Task: estimate the LAK on r2SCAN geometries result for an O atom (bonded to 3 Ga; 2.53 Å from the defect) at an O vacancy (charge +2; the missing O was bonded to 2 Ga and 1 Zn; nearest metals Zn at 1.9 Å, Ga at 1.9 Å, Ga at 3.0 Å, Zn at 3.3 Å and Ga at 3.5 Å) in amorphous oxide of Ga and Zn in the atomic ratio 2:1 (remark: such values missed their lab check; a learned potential made the glass).
Answer: ¹⁷O C_Q 6.11 MHz

Q: What does LAK on r2SCAN geometries give for an O atom (bonded to 3 In; to 4 In without the defect; 2.52 Å from the defect) at an O vacancy (charge 0; the missing O was bonded to 2 In, 1 Ga and 1 Zn; nearest metals Zn at 1.5 Å, Ga at 1.7 Å, In at 2.2 Å, In at 2.7 Å and In at 3.2 Å) in amorphous mixed oxide of indium, gallium and zinc in the atomic proportions 3:2:1 (remark: such values missed their lab check; a learned potential made the glass)?
A: The ¹⁷O C_Q is 3.90 MHz.